Calculated properties

* O in a subsurface interstitial site of stepped Rh(211), O coverage 9.9 atoms/nm² (7 per cell), most weakly bound atom at its most stable subsurface site within 2.15 Å of the surface, the rest staying adsorbed: r2SCAN+rVV10 on rescaled rev-vdW-DF2 geometries (remark: the same calculation in rev-vdW-DF2 missed its lab check on pure metals; the slab may have a lower magnetic state; metastable, as a structure with another adatom moved lies lower) energy difference ΔE with respect to O at the surface adsorption site 1.18 eV
* subsurface interstitial O under the Ni/Si-terminated NiSi(010) surface, axes b < a < c, the most weakly bound atom of an adsorbed layer of 5.2 O atoms/nm² (3 per cell), with the others left on the surface, most stable site 2.15 to 4.3 Å deep: RPBE on rescaled rev-vdW-DF2 geometries (remark: the same calculation in rev-vdW-DF2 missed its lab check on pure metals; metastable, as a structure with a displaced host atom lies lower) energy difference ΔE with respect to O at the surface adsorption site 3.18 eV
* subsurface oxygen occupying an interstitial position in Si-terminated ZrSi2(021), axes c < a < b, the most weakly bound atom of an adsorbed layer of 9.8 O atoms/nm² (6 per cell), with the others left on the surface, most stable site up to 2.58 Å deep: r2SCAN+rVV10 on rescaled rev-vdW-DF2 geometries (remark: the same calculation in rev-vdW-DF2 missed its lab check on pure metals; metastable, as a structure with a displaced host atom lies lower) energy difference ΔE with respect to O at the surface adsorption site 0.57 eV
* subsurface oxygen occupying an interstitial position in Pt(111), O coverage 10.6 atoms/nm² (5 per cell), most weakly bound atom at its most stable subsurface site within 2.15 Å of the surface, the rest staying adsorbed: rev-vdW-DF2 (remark: this method missed its lab check on pure metals; the layer reconstructs the surface, and other reconstructions may be lower) energy difference ΔE with respect to O at the surface adsorption site 0.86 eV
* subsurface oxygen occupying an interstitial position in Pd(111), 3 O adatoms per cell (5.0 nm⁻²), the most weakly bound one moved to its preferred site between 2.15 and 4.3 Å deep while the rest remain adsorbed: BEEF-vdW on rescaled rev-vdW-DF2 geometries (remark: the same calculation in rev-vdW-DF2 missed its lab check on pure metals) energy difference ΔE with respect to O at the surface adsorption site 1.52 eV